First-principles data

compound & space group & system & theory & remark & substitution energy [eV] \\
\hline
tetragonal Ca2Cu3NiAs4 & P-4m2, no. 115 & Au_Cu (4-fold site), 1-in-12 replacement & DFT (PBEsol) & - & 0.4 \\
monoclinic La2Pt2Ge3 & P21/m, no. 11 & Y_La (9-fold site), 1-in-8 replacement & PET-OMAD-S (machine-learned potential) & - & 0.4 \\
cubic Sr4Zn & Pm-3m, no. 221 & Al_Zn, 1-in-8 replacement & HSE06 hybrid DFT & - & 0.3 \\
wurtzite ZnSe & P63mc & Pb substituting for Zn, 1 in 18 & SevenNet-0 (machine-learned potential) & - & 1.2 \\
3R-indium(II) selenide & - & Re_In (site 2 of 2), 1-in-14 replacement & r2SCAN meta-GGA & doubtful: it includes the strain energy of another functional's geometry & 4.1 \\
orthorhombic trilead tetraoxide & Pbam, no. 55 & Br_O (3-fold site), 1-in-16 replacement & r2SCAN meta-GGA & - & 2.1 \\
hexagonal Zr5Sb3As & P63/mcm, no. 193 & In_Sb, 1-in-12 replacement & PET-OMat-S (machine-learned potential) & - & 0.4 \\
La4BiAs2 & P21/m & P substituting for As, 1 in 8 & r2SCAN meta-GGA & - & -0.1 \\